Computed values

tetragonal Zn₄Se₃Cl₂ (I4̄m2, No. 119) by DFT-HSE06 -> theoretical band gap 2.98 eV
Zr5AgIn2 (I4/mcm), (111) surface by DFT-r2SCAN -> surface energy 1.60 J/m²
rhombohedral AlSiSe (R3̄m, No. 166) by r²SCAN+rVV10 -> shear modulus 24 GPa, Young's modulus 60 GPa
calcite-type InBO₃ by DFT-r2SCAN -> electronic permittivity by r2SCAN 3.42
orthorhombic La₃Ge₂Si (010) (Pnma, No. 62) by DFT-r2SCAN -> adsorption energy of whole N2 in r2SCAN -1.06 eV
orthorhombic TaCoB₂ (Pnma, No. 62) by DFT-r2SCAN -> shear modulus 194 GPa, Young's modulus 483 GPa
monoclinic AuSbO₄ (P2/m, No. 10) by r²SCAN+rVV10 -> density 7.97 g/cm³, energy above competing phases 46 meV/atom, cohesive energy 3.90 eV/atom
orthorhombic Cs₂Cd₃S₄ (Ibam, No. 72) by G0W0 with spin-orbit coupling -> theoretical band gap 3.52 eV
Sr3As4 (Fdd2), (111) surface by r²SCAN+rVV10 -> surface energy 0.68 J/m²
orthorhombic Sc₃B₅O₁₂ (Pmna, No. 53) by DFT-r2SCAN -> shear modulus 122 GPa, Young's modulus 308 GPa
rhombohedral Be₄As₂O (101̄0) (R3̄, No. 148) by r²SCAN+rVV10 -> surface energy 0.57 J/m²
Na2Ti2O5 (Ima2) by DFT-r2SCAN -> net magnetic moment 0.00 μB per atom
Cs2PbS3 (P-1) by DFT-r2SCAN -> density 4.13 g/cm³, cohesive energy 3.11 eV/atom
hexagonal Y₃CuSiS₇ (P6₃, No. 173), P_S by r²SCAN, against HSE06's band edges -> defect's donor level, below the conduction-band bottom 2.28 eV, defect's acceptor level, above the valence-band top 0.82 eV, defect's deepest level, from the nearer band edge 0.82 eV
tetragonal Cs₂MgCl₄ (I4/mmm, No. 139) by DFT-HSE06 -> theoretical band gap 6.36 eV
Bi2Zr5O13 (P21/c) by DFT-r2SCAN -> elongation of the equilibrium shape 1.17, flatness of the equilibrium shape 4.77, share of the equilibrium shape on its main form of face 73 %, mean surface energy of the equilibrium shape 0.46 J/m², formation energy of a 5 nm particle -3.024 eV per atom, sphericity of the equilibrium shape 0.59